[r2SCAN] CdNa (No. 227): electrical resistivity due to phonon scattering at 300 K in the direction of highest conductivity (r²SCAN plus any spin-orbit coupling correction) = 14.81 μΩ-cm
[r2SCAN] RuNb2B2 (No. 128): electrical resistivity due to phonon scattering at 300 K in the direction of highest conductivity (r²SCAN plus any spin-orbit coupling correction) = 65.15 μΩ-cm
[r2SCAN] filled Re3B-type V3PN: electrical resistivity due to phonon scattering at 300 K in the direction of highest conductivity (r²SCAN plus any spin-orbit coupling correction) = 52.76 μΩ-cm
[r2SCAN] Pd4ErCa3 (No. 229), spin-orbit: if heavy: electrical resistivity due to phonon scattering at 300 K in the direction of highest conductivity (r²SCAN plus any spin-orbit coupling correction) = 8.37 μΩ-cm, resistivity anisotropy ρ_max/ρ_min (r2SCAN, with any spin-orbit correction) = 1.00, r2SCAN Ziman electron-phonon resistivity at 77 K, SOC-corrected where applicable = 1.82 μΩ-cm, relative increase in electron-phonon resistivity with temperature at 300 K in r²SCAN (spin-orbit correction included, if any) = 0.343 % per K, Drude momentum relaxation time of electrons at 300 K in r2SCAN, with any spin-orbit coupling correction included = 26.3 fs, ħω_p (r²SCAN) = 4.72 eV